Simulation summary

formula & space group & system & method & remark & result \\
\hline
CaV₂O₅ & P2₁/m & Pb_V, 1 in every 8 substituted & PBEsol & doubtful: the cell isn't fully relaxed & net magnetic moment of the simulation cell (spin only) 2.954 Bohr magnetons; maximum site-projected spin moment 0.697 Bohr magnetons \\
In3Ga2N5 & R3m & S substituting for N (site 3 of 5), 20% S & rVV10 & doubtful & net magnetic moment of the simulation cell (spin only) 0.281 Bohr magnetons; maximum site-projected spin moment 0.062 Bohr magnetons \\
Y3AlO6 & R-3 & neutral Al vacancy (site 1 of 2), 40-atom cell & r²SCAN & - & net magnetic moment of the simulation cell (spin only) 3 Bohr magnetons; maximum site-projected spin moment 0.333 Bohr magnetons \\
NiRhF₆ & R3̄ & O_F, 16.7% O doping & HLE17 & doubtful: a missing or small moment may come from starting with too little spin, or none & net magnetic moment of the simulation cell (spin only) 2.005 Bohr magnetons \\
BaSr2AlO4F & I4/mcm & Zn substituting for Al, 1 in 4 & r2SCAN+D3(BJ)-ATM & - & net magnetic moment of the simulation cell (spin only) 1 Bohr magnetons; maximum site-projected spin moment 0.198 Bohr magnetons \\
K₂LaO₆At & Fm3̄m & Se_At, 1 in every 4 substituted & HSE06 & - & net magnetic moment of the simulation cell (spin only) 1 Bohr magnetons; maximum site-projected spin moment 0.146 Bohr magnetons \\
Na₂ScCrSe₄ & P2/m & Co_Cr, 1 in every 4 substituted & r²SCAN & - & net magnetic moment of the simulation cell (spin only) 11 Bohr magnetons; maximum site-projected spin moment 3.091 Bohr magnetons \\
CmO2 & Fm-3m & In substituting for Cm, 1 in 8 & HSE06 & - & net magnetic moment of the simulation cell (spin only) 41 Bohr magnetons; maximum site-projected spin moment 5.797 Bohr magnetons \\
InSb & - & Ti_In, 1 in every 16 substituted & WC & doubtful: the moment doesn't fit the electron count, so bands are partly filled on this k-mesh & net magnetic moment of the simulation cell (spin only) 0.750 Bohr magnetons; maximum site-projected spin moment 0.870 Bohr magnetons \\
NiV₂O₆ & Amm2 & N_O (2-fold site), 16.7% N doping & LDA+U & - & net magnetic moment of the simulation cell (spin only) 3 Bohr magnetons; maximum site-projected spin moment 1.742 Bohr magnetons \\
monoclinic AlNbO₄ & - & Se_Al, 1 in every 6 substituted & r²SCAN & - & net magnetic moment of the simulation cell (spin only) 1 Bohr magnetons; maximum site-projected spin moment 0.349 Bohr magnetons \\
Zn3In2Se6 & R3 & Zr substituting for In (site 2 of 2), 1 in 6 & r²SCAN & doubtful: the moment doesn't fit the electron count, so bands are partly filled on this k-mesh & net magnetic moment of the simulation cell (spin only) 0.875 Bohr magnetons; maximum site-projected spin moment 0.374 Bohr magnetons \\
2H-MoTe₂ & P6₃/mmc & La_Mo, 1 in every 8 substituted & r2SCAN+rVV10 & - & net magnetic moment of the simulation cell (spin only) 3 Bohr magnetons; maximum site-projected spin moment 0.616 Bohr magnetons \\
Ca2LaNbO6 & R3 & P substituting for O (next to 2 Ca, 1 La and 1 Nb), 1 in 18 & rev-vdW-DF2 & - & net magnetic moment of the simulation cell (spin only) 1 Bohr magnetons; maximum site-projected spin moment 0.304 Bohr magnetons \\
CrTi₂NbN₄ & R3m & neutral Nᵢ, periodic cell with 32 atoms & r2SCAN+rVV10 & doubtful & net magnetic moment of the simulation cell (spin only) 9.71 Bohr magnetons \\
BaTiO₃ & C222₁ & Gd_Ba (site 1 of 2), 1 in every 6 substituted & r2SCANh & doubtful & net magnetic moment of the simulation cell (spin only) 6.5 Bohr magnetons; maximum site-projected spin moment 6.952 Bohr magnetons \\
Li₂SnGeS₄ & Cm & Ga_Sn, 1 in every 4 substituted & WC & doubtful & net magnetic moment of the simulation cell (spin only) 0.333 Bohr magnetons; maximum site-projected spin moment 0.074 Bohr magnetons \\
GeBi₄Se₇ & P3̄m1 & Sn_Bi (site 2 of 2), 1 in every 12 substituted & rev-vdW-DF2 & doubtful: the moment doesn't fit the electron count, so bands are partly filled on this k-mesh & net magnetic moment of the simulation cell (spin only) 0.622 Bohr magnetons; maximum site-projected spin moment 0.096 Bohr magnetons \\
HP-Bi₂O₃ & P31c & Pd_Bi (5-fold site), 6.25% Pd doping & r²SCAN & - & net magnetic moment of the simulation cell (spin only) 1 Bohr magnetons; maximum site-projected spin moment 0.503 Bohr magnetons \\
AlBN₂ & P3m1 & neutral V_N (next to 1 B), periodic cell with 36 atoms & LAK & - & net magnetic moment of the simulation cell (spin only) 1 Bohr magnetons; maximum site-projected spin moment 0.308 Bohr magnetons \\
MgPb4Se5 & C2/m & Ga substituting for Pb (site 1 of 2), 1 in 12 & PBEsol & doubtful & net magnetic moment of the simulation cell (spin only) 0.331 Bohr magnetons; maximum site-projected spin moment 0.079 Bohr magnetons \\
rhombohedral silver fulminate (AgNCO) & - & Sb_C, 1 in every 6 substituted & r²SCAN & - & net magnetic moment of the simulation cell (spin only) 1 Bohr magnetons; maximum site-projected spin moment 0.323 Bohr magnetons \\
Zn3Ta2O8 & C2/c & Co substituting for Ta, 1 in 4 & PBEsol & - & net magnetic moment of the simulation cell (spin only) 2 Bohr magnetons; maximum site-projected spin moment 1.119 Bohr magnetons \\
KBaSb & P31m & neutral K vacancy, 27-atom cell & r²SCAN & doubtful: the moment doesn't fit the electron count, so bands are partly filled on this k-mesh & net magnetic moment of the simulation cell (spin only) 0.739 Bohr magnetons; maximum site-projected spin moment 0.263 Bohr magnetons \\
BaCuPS4 & I-4 & neutral P vacancy, 28-atom cell & mTASK & - & net magnetic moment of the simulation cell (spin only) 1 Bohr magnetons; maximum site-projected spin moment 0.244 Bohr magnetons \\
MgMn₂SnO₆ & R3 & F_O (site 1 of 2), 1 in every 24 substituted & LDA & - & net magnetic moment of the simulation cell (spin only) 33 Bohr magnetons; maximum site-projected spin moment 4.684 Bohr magnetons \\
K2YSbS4 & P2/m & neutral Cu interstitial, 32-atom cell & LDA & doubtful & net magnetic moment of the simulation cell (spin only) 0.000 Bohr magnetons; maximum site-projected spin moment 0.000 Bohr magnetons \\
CsSnSb & P3m1 & Te_Sb, 1 in every 9 substituted & PBEsol & doubtful & net magnetic moment of the simulation cell (spin only) 0.211 Bohr magnetons; maximum site-projected spin moment 0.015 Bohr magnetons \\
Cd₃HgTe₄ & P3m1 & neutral V_Cd (site 3 of 3), periodic cell with 32 atoms & LDA & doubtful: the moment doesn't fit the electron count, so bands are partly filled on this k-mesh & net magnetic moment of the simulation cell (spin only) 0.519 Bohr magnetons; maximum site-projected spin moment 0.113 Bohr magnetons \\
wadsleyite (Mg2SiO4) & Imma & Ni substituting for Mg (site 2 of 3), 1 in 16 & AK13 & - & net magnetic moment of the simulation cell (spin only) 1.998 Bohr magnetons; maximum site-projected spin moment 1.663 Bohr magnetons \\
zinc-blende GaN & F-43m & Cl substituting for N, 1 in 16 & OFR2 & doubtful & net magnetic moment of the simulation cell (spin only) 0.370 Bohr magnetons; maximum site-projected spin moment 0.016 Bohr magnetons \\
Pb2ScTaO6 & Pmm2 & Cl substituting for O (site 3 of 5), 8.33% Cl & r²SCAN & doubtful & net magnetic moment of the simulation cell (spin only) 0.000 Bohr magnetons; maximum site-projected spin moment 0.000 Bohr magnetons \\